Ni4HfZrSi4 in Cmmm by optB88-vdW → formation enthalpy -0.7 eV/atom